{"compound": "NbReS2Se2", "space_group": "P-6m2", "method": "DFT (r2SCAN)", "remark": "doubtful: it includes the strain energy of another functional's geometry", "formation energy [eV per atom]": -0.63}
{"compound": "ordered Sc₀.₂₅In₀.₇₅N", "space_group": "P3m1", "system": "under biaxial strain of +1.6% in the (0001) plane, other dimensions fixed", "method": "DFT-PBEsol", "energy relative to the unstrained cell [meV/atom]": 7.225, "mean in-plane stress, positive in tension [GPa]": 5.063}
{"compound": "BaTeSe", "space_group": "Fmmm", "method": "DFT-PBEsol", "formation energy [eV per atom]": -1.24}
{"compound": "CdSnO₂", "space_group": "P4/nmm", "system": "0.5 GPa", "method": "r2SCAN+D3(BJ)", "lattice constant a [Å]": 4.004, "lattice constant c [Å]": 7.837, "density [g/cm³]": 6.955, "mean distance to the nearest neighbour [Å]": 2.222, "shortest distance from Cd to its first shell of neighbours [Å]": 2.206, "longest distance from Cd to its first shell of neighbours [Å]": 2.206}
{"compound": "Ba₂ZnSb₂", "space_group": "Ibam", "system": "-1% biaxial strain parallel to (001)", "method": "DFT-PBEsol", "longest distance from Zn to its first shell of neighbours [Å]": 2.749, "strain normal to the (001) plane [%]": 0.431}
{"compound": "WMoC", "space_group": "I4̄m2", "system": "uniaxial strain ε = +1.6% along [110]", "method": "revTPSS", "density of states within about 0.2 eV of the Fermi level [states/eV per atom]": 0.411}
{"compound": "MoO₂ (molybdenum dioxide)", "system": "2D sheet", "method": "hybrid DFT (HSE06)", "ionization energy [eV]": 7.33}
{"compound": "ordered SnTe₁.₅Se₀.₅", "space_group": "R3̄m", "method": "SevenNet-l3i5 (machine-learned potential)", "volume [Å³ per atom]": 33.8}